{"compound": "(010) Pd13Ni2 surface", "space_group": "P-1", "system": "slab thickness = 12.6 Å", "method": "MEAM (force field)", "γ_surf [J/m2]": 1.70}